MACE-MPA-0 (machine-learned potential) predicts that Mg2Pb2SnS5 (R3m) (+2.4% uniaxial strain along [0001], other dimensions held) has an energy relative to the unstrained cell of 4.154 meV/atom and a uniaxial stress, positive in tension of 2.397 GPa.
PET-OMat-S (machine-learned potential) gives rock-salt ZnO (Fm-3m) (-0.5% uniaxial strain along [111]) an energy relative to the unstrained cell of 0.174 meV/atom and a uniaxial stress, positive in tension of -1.048 GPa.
SevenNet-l3i5 (machine-learned potential) predicts that orthorhombic gadolinium scandate (+2% uniaxial deformation along [100]) has an energy relative to the unstrained cell of 3.332 meV/atom and a uniaxial stress, positive in tension of 4.187 GPa.
AM05 predicts that Be4Te3Se (Amm2) (+1% biaxial strain in the (010) plane) has an energy relative to the unstrained cell of 1.321 meV/atom and a mean in-plane stress, positive in tension of 0.986 GPa.
PET-OMAD-S (machine-learned potential) gives ordered PtSe0.5S0.5 (Fmmm) (-2.25% strain along the [100] axis, no transverse cell relaxation) an energy relative to the unstrained cell of 5.072 meV/atom and a uniaxial stress, positive in tension of -3.683 GPa.
DFT-r2SCAN gives α-vanadium pentoxide (Pmmn) ((001) biaxial strain, ε = -0.5%) an energy relative to the unstrained cell of 0.538 meV/atom and a mean in-plane stress, positive in tension of -1.379 GPa.
r2SCAN+D3(BJ) predicts that MgHg3S4 (P3m1) (+2.25% shear strain between [1-100] and [0001]) has an energy relative to the unstrained cell of 0.499 meV/atom and a shear stress of 0.287 GPa.
PET-OMat-S (machine-learned potential) gives CsOsF6 (cesium hexafluoroosmate(V)) (R-3) (-1.5% uniaxial deformation along [1-100]) an energy relative to the unstrained cell of -0.004 meV/atom and a uniaxial stress, positive in tension of -0.005 GPa.
SCAN+rVV10 gives ordered HgS0.5Te0.5 (P-4m2) ((001) biaxial strain, ε = +2%) an energy relative to the unstrained cell of 3.586 meV/atom and a mean in-plane stress, positive in tension of 0.916 GPa.
r2SCAN+D3(BJ) predicts that ordered InTe0.25Se0.5S0.25 (Cm) (-4.5% biaxial (100) strain at constant perpendicular cell length) has an energy relative to the unstrained cell of 38.24 meV/atom and a mean in-plane stress, positive in tension of -4.920 GPa.
PET-MAD-S 1.6 (machine-learned potential) gives ordered In0.25Ga0.25Al0.5Sb0.5As0.5 (Cm) (+3.6% strain along the [010] axis, no transverse cell relaxation) an energy relative to the unstrained cell of 10.06 meV/atom and a uniaxial stress, positive in tension of 3.244 GPa.
WC predicts that cubic boron phosphide (-2% uniaxial deformation along [110]) has an energy relative to the unstrained cell of 6.093 meV/atom and a uniaxial stress, positive in tension of -8.099 GPa.
DFT (LDA) gives SrCaAuSb (F-43m) (+1.5% uniaxial strain along [100]) an energy relative to the unstrained cell of 1.052 meV/atom and a uniaxial stress, positive in tension of 0.895 GPa.
DFT-r2SCAN gives orthorhombic lanthanum tantalate ((100) biaxial strain, ε = +3%) an energy relative to the unstrained cell of 16.16 meV/atom and a mean in-plane stress, positive in tension of 6.005 GPa.
MACE-MPA-0 (machine-learned potential) predicts that PbCaSr2Te4 (P2/m) (+1.5% strain along the [001] axis, no transverse cell relaxation) has an energy relative to the unstrained cell of 1.608 meV/atom and a uniaxial stress, positive in tension of 0.943 GPa.
DFT-PBEsol predicts that wurtz-kesterite ZnAg2SiS4 (+3% biaxial (010) strain at constant perpendicular cell length) has an energy relative to the unstrained cell of 17.50 meV/atom and a mean in-plane stress, positive in tension of 4.300 GPa.